{"formula": "α-cristobalite SiO2(101) surface with 4.9 Cl atoms per nm²", "case": "bis(cyclopentadienyl)ruthenium adsorbed, 1.63 nm² cell", "xc": "rev-vdW-DF2//r2SCAN+rVV10", "remark": "not checked against measurements", "adsorption energy for molecular (undissociated) adsorption, negative if favourable [eV]": -0.42}
{"formula": "a-HfO2 with a surface OH coverage of 6.7 per nm²", "case": "HfCl4 adsorbed on a full inhibitor layer of butyl(dimethylamino)dimethylsilane (bound by SiMe2(nBu)(NMe2) + H* → SiC6H15* + C2H7N; 2.5 per nm²), less one molecule per cell,, 1.19 nm² cell", "xc": "rev-vdW-DF2//r2SCAN+rVV10", "remark": "not checked against measurements; includes a rearrangement of the surface; one patch of a glass that a learned potential made", "adsorption energy for molecular (undissociated) adsorption, negative if favourable [eV]": -1.39}